Within r²SCAN, the (100) surface plane of Al$_{5}$Mn$_{2}$Ti [#139] (slab: large) is found to have an adsorption energy of S by r2SCAN of -2.53 eV.

Within r²SCAN, KBaPO4 [Pnma] is found to have an energy of formation of -2.9 eV/atom.

CrB-type ScSi [#63] was studied in r2SCAN+rVV10, where its density equals 3.37 g/cm³, its energy above competing phases equals -78 meV/atom, its cohesive energy equals 5.41 eV/atom and its states at Fermi level equals 0.48 per eV per atom. When ScSi (Cmcm) is measured, the density is 3.363 g/cm³ (X-ray).

CdSrGe [#62] was studied in r²SCAN, where its computed band gap equals 0.0 eV.

The (111) surface plane of VZrSi [#129] was studied in r²SCAN, where its work function equals 4.3 eV.

Ga4SnSb2Te [I-42m] was studied in the study of doping limits (r2SCAN, against HSE06's band edges), where its p-type doping limit above the valence-band top equals 0.10 eV and its n-type doping limit below the conduction-band bottom equals 0.367 eV.

Within r²SCAN, ZrSnO4 [Cmmm] (remark: without LO-TO splitting) is found to have a top optical phonon of 764 cm-1.

Al$_{3}$Hf$_{3}$C$_{5}$ [#194] was studied in r²SCAN, where its volume equals 12 Å³/atom.